{"formula": "beta-gallia", "case": "(C_{O} + V_{O}) complex", "xc": "HSE06 hybrid DFT", "remark": "the host may rearrange around C_O–v_O(+4)", "ε(4+/2+) − E_v [eV]": 1.69, "E_c − ε(4+/2+) [eV]": 2.50}
{"formula": "lanthanum oxytelluride (La2O2Te)", "sg": "I4/mmm", "case": "V_{La} defect", "xc": "r²SCAN with HSE06 band edges", "ε(0/-) − E_v [eV]": 0.02, "E_c − ε(0/-) [eV]": 2.76, "ε(-/2-) − E_v [eV]": 0.07, "E_c − ε(-/2-) [eV]": 2.71, "ε(2-/3-) − E_v [eV]": 0.15, "E_c − ε(2-/3-) [eV]": 2.63}
{"formula": "ordered AgGaTe0.5S1.5", "sg": "C2", "case": "Sr_{Ag} defect", "xc": "r²SCAN with HSE06 band edges", "ε(+/0) − E_v [eV]": 1.89, "E_c − ε(+/0) [eV]": 0.02}
{"formula": "ordered SrSe0.75S0.25", "sg": "R-3m", "case": "Cr_{Sr} defect, site 6c at 0 0 0.13", "xc": "r²SCAN+rVV10 with HSE06 band edges", "ε(+/0) − E_v [eV]": 1.35, "E_c − ε(+/0) [eV]": 1.75, "ε(0/-) − E_v [eV]": 2.31, "E_c − ε(0/-) [eV]": 0.78}
{"formula": "Janus SSeSn", "case": "Se_{i} defect", "xc": "r²SCAN+rVV10 with HSE06 band edges", "remark": "further charges may be stable", "ε(4+/3+) − E_v [eV]": 0.23, "E_c − ε(4+/3+) [eV]": 1.40, "ε(3+/2+) − E_v [eV]": 0.57, "E_c − ε(3+/2+) [eV]": 1.06, "ε(2+/0) − E_v [eV]": 0.64, "E_c − ε(2+/0) [eV]": 0.98}
{"formula": "MgGa2SnAs4", "sg": "I-42m", "case": "Mg vacancy", "xc": "DD-RSH-CAM", "ε(-/2-) − E_v [eV]": 0.60, "E_c − ε(-/2-) [eV]": 0.71}
{"formula": "CdGa4P4S", "sg": "R3m", "case": "Cd vacancy", "xc": "r²SCAN with HSE06 band edges", "remark": "further charges may be stable", "ε(-/2-) − E_v [eV]": 0.80, "E_c − ε(-/2-) [eV]": 1.56}
{"formula": "ordered Hg0.5Zn0.5S", "sg": "Cm", "case": "H_{i} defect", "xc": "r²SCAN with HSE06 band edges", "ε(+/0) − E_v [eV]": 1.51, "E_c − ε(+/0) [eV]": 0.01}
{"formula": "In6O12Te", "sg": "R-3", "case": "Sb_{Te} defect", "xc": "DD-RSH-CAM", "ε(+/0) − E_v [eV]": 1.17, "E_c − ε(+/0) [eV]": 2.77, "ε(0/-) − E_v [eV]": 1.68, "E_c − ε(0/-) [eV]": 2.26}
{"formula": "cuprous thiocyanate (CuSCN)", "sg": "P63mc", "case": "F_{S} defect", "xc": "r²SCAN with HSE06 band edges", "remark": "further charges may be stable", "ε(0/-) − E_v [eV]": 1.22, "E_c − ε(0/-) [eV]": 1.98}
{"formula": "bismuth tetratitanate (Bi2Ti4O11)", "sg": "C2/c", "case": "Ti_{Bi} defect", "xc": "HSE06 hybrid DFT", "remark": "further charges may be stable", "ε(+/0) − E_v [eV]": 2.90, "E_c − ε(+/0) [eV]": 0.70}
{"formula": "LaAgOTe", "sg": "P4/nmm", "case": "O vacancy", "xc": "r²SCAN with HSE06 band edges", "remark": "further charges may be stable", "ε(2+/+) − E_v [eV]": 0.62, "E_c − ε(2+/+) [eV]": 1.78, "ε(+/0) − E_v [eV]": 1.59, "E_c − ε(+/0) [eV]": 0.81}
{"formula": "quartz (silicon(IV) oxide)", "sg": "P3221", "case": "Ge_{Si} defect", "xc": "PBE0", "ε(0/-) − E_v [eV]": 7.60}
{"formula": "bismuth orthoarsenate (BiAsO4)", "sg": "P21/c", "case": "V_{O} defect, site 4e at 0.36 0.6 0.03", "xc": "r²SCAN with HSE06 band edges", "ε(2+/0) − E_v [eV]": 2.21, "E_c − ε(2+/0) [eV]": 2.61, "ε(0/2-) − E_v [eV]": 3.35, "E_c − ε(0/2-) [eV]": 1.47}
{"formula": "cubic zinc dioxide", "case": "Cl_{O} defect", "xc": "r²SCAN with HSE06 band edges", "ε(+/0) − E_v [eV]": 0.82, "E_c − ε(+/0) [eV]": 3.65, "ε(0/-) − E_v [eV]": 1.53, "E_c − ε(0/-) [eV]": 2.94}
{"formula": "Tm3B5O12", "sg": "Pmna", "case": "interstitial O", "xc": "r²SCAN with HSE06 band edges", "remark": "4f levels left out", "ε(2+/+) − E_v [eV]": 0.67, "E_c − ε(2+/+) [eV]": 6.50, "ε(+/0) − E_v [eV]": 1.05, "E_c − ε(+/0) [eV]": 6.12, "ε(0/-) − E_v [eV]": 3.49, "E_c − ε(0/-) [eV]": 3.68}
{"formula": "AlCdSSb", "sg": "R3m", "case": "V_{Al} defect", "xc": "r²SCAN+rVV10 with HSE06 band edges", "remark": "further charges may be stable", "ε(+/-) − E_v [eV]": 0.18, "E_c − ε(+/-) [eV]": 0.87, "ε(-/2-) − E_v [eV]": 0.95, "E_c − ε(-/2-) [eV]": 0.10}
{"formula": "bixbyite indium sesquioxide", "sg": "Ia-3", "case": "(Hf_{In} + O_{i}) complex", "xc": "r2SCAN meta-GGA", "ε(2+/+) − E_v [eV]": -0.32, "ε(+/-) − E_v [eV]": 1.25}
{"formula": "2H-SnS2", "sg": "P-3m1", "case": "Er on Sn's site", "xc": "HSE06 hybrid DFT", "remark": "4f levels left out", "ε(+/-) − E_v [eV]": 0.81, "E_c − ε(+/-) [eV]": 1.59}
{"formula": "luzonite-type In0.75Ga0.25As", "sg": "P-43m", "case": "Mg_{In} defect", "xc": "HSE06 hybrid DFT", "ε(0/-) − E_v [eV]": 0.03, "E_c − ε(0/-) [eV]": 0.55}
{"formula": "wurtzite AlN", "sg": "P63mc", "case": "Ca on Al's site next to a vacancy of Al", "xc": "PBE0", "remark": "the host may rearrange around Ca_Al–v_Al(-1); Ca_Al–v_Al can rearrange into a lower defect", "ε(-/2-) − E_v [eV]": 2.89}
{"formula": "monoclinic hafnium dioxide", "case": "(Ba_{Hf} + N_{O}) complex", "xc": "r2SCAN meta-GGA", "remark": "the host may rearrange around Ba_Hf–N_O(+3)", "ε(3+/2+) − E_v [eV]": 0.55}
{"formula": "cobalt triphosphide (CoP3)", "sg": "Im-3", "case": "Ge_{P} defect", "xc": "r²SCAN with HSE06 band edges", "ε(0/-) − E_v [eV]": 0.01, "E_c − ε(0/-) [eV]": 0.18}
{"formula": "t-zirconium oxide", "case": "Cu_{Zr} defect", "xc": "DD-RSH-CAM", "remark": "further charges may be stable", "ε(3+/2-) − E_v [eV]": 1.90, "E_c − ε(3+/2-) [eV]": 4.76, "ε(2-/3-) − E_v [eV]": 5.15, "E_c − ε(2-/3-) [eV]": 1.51}